Computed values

1. IrPt (P4/nmm), (100) surface, 5.5 Å film: PBEsol work function Φ 5.64 eV
2. rhombohedral Y8SbTe4Se3 (R-3m), V_Y⁰ (next to 3 Se and 3 Te), 32-atom simulation cell: HSE06 electronic density of states near the Fermi level (within about 0.4 eV) 0.375 states/eV per atom